[DFT-HSE06] cubic Y₂O₃ (Ia3̄), Al_Y-Va_O pair, charge +1, spin 1/2, on the Y site with 6 O at a mean 2.28 Å, about C1 symmetry, nucleus: Y with 5 O at 2.21 to 2.37 Å, with the most spin (remark: hardly checked against measurements for such a metal; the orbital term is left out, and may be large; the isotropic part lacks core polarization): isotropic HFCC of ⁸⁹Y = -84.7 MHz, A_dip(⁸⁹Y) (A∥ = A_iso + 2A_dip) = -5.96 MHz